First-principles data

Task: estimate the PBEsol result for the marcasite-type RuN$_{2}$(100) surface (10.2 Å film).
Answer: E$_{vac}$ − E$_{F}$ 4.6 eV

Task: estimate the r2SCAN+D3(BJ)-ATM result for a neutral tantalum-on-tungsten antisite in Ta$_{2}$V$_{3}$W [R$\bar{3}$m, #166] (24-atom cell).
Answer: DOS near E$_{F}$ (about ±0.4 eV) 0.842 states/eV per atom

Task: estimate the HSE06 result for ruthenium replacing vanadium in tetragonal ZnV$_{2}$O$_{4}$ (1 in 8).
Answer: DOS near E$_{F}$ (about ±0.4 eV) 0.002 states/eV per atom, net spin magnetization integrated over the cell 1 μB and maximum spin magnetic moment on a single atom 1.639 μB

Task: estimate the r2SCAN result for the (10-10) surface of Ni7Cu2 [P-62m] (17.6 Å film).
Answer: E$_{vac}$ − E$_{F}$ 4.9 eV

Task: estimate the LDA result for the YbRu$_{2}$Ge$_{2}$(100) surface [I4/mmm, #139] (6.3 Å film) (remark: 4f levels left out).
Answer: calculated band gap E$_{g}$ 0.0 eV

Task: estimate the r2SCAN result for CdHgZn$_{8}$S$_{2}$Te$_{8}$ [Cm, #8].
Answer: average distance from Hg to its 4 nearest neighbors 2.779 angstrom and average distance from Cd to its 4 nearest neighbors 2.768 angstrom

Task: estimate the r2SCAN+D3(BJ) result for an atomically thin sheet of VCdI$_{4}$ [C2/m, #12] (1 layer).
Answer: magnetic moment 0.5 μB per atom

Task: estimate the HSEsol result for a thin (100)-oriented layer of Nb$_{2}$In$_{5}$ (about 10 Å thick, with Al for the outermost In).
Answer: E$_{vac}$ − E$_{F}$ 4.0 eV

Q: What does SOGGA give for the CsAlSe$_{2}$(100) surface [C2/c, #15] (10.6 Å film) (remark: doubtful: it includes the strain energy of another functional's geometry)?
A: The surface formation energy is 0.2 J/m^2.

Task: estimate the PET-OMAD-S (machine-learned potential) result for a neutral Pt vacancy (next to 3 S and 3 Se) in TaPt2SSe5 [P3m1] (36-atom cell, from the pure elements) (remark: doubtful: it includes the strain energy of another functional's geometry).
Answer: energy of formation 3.7 eV

Task: estimate the r2SCAN+D3(BJ) result for Cl substituting for O (site 5 of 6) in K2Cu3Se4O12 [P-1] (1 in 24).
Answer: net spin magnetization integrated over the cell 5 μB and maximum spin magnetic moment on a single atom 0.703 μB

Task: estimate the r2SCAN result for Mo$_{4}$RuPt$_{2}$Ni [Amm2, #38].
Answer: DOS near E$_{F}$ (about ±0.4 eV) 0.907 states/eV per atom

Q: What does PET-OMat-S (machine-learned potential) give for Ca2Zn7Ga [P-4m2]?
A: The E$_{f}$ is -0.3 eV atom⁻¹.

Q: What does PBEsol give for the CuVO$_{3}$(010) surface [Cm, #8] (7.8 Å film)?
A: The surface formation energy is 0.9 J/m^2.

Q: What does r2SCAN give for arsenic replacing nitrogen in Zr$_{3}$GaN$_{2}$ [P6$_{3}$/mmc, #194] (1 in 12)?
A: The DOS near E$_{F}$ (about ±0.4 eV) is 0.389 states/eV per atom.

Task: estimate the optB86b-vdW result for the PdAu$_{2}$Al$_{6}$(001) surface [Immm, #71] (6.3 Å film).
Answer: E$_{vac}$ − E$_{F}$ 4.7 eV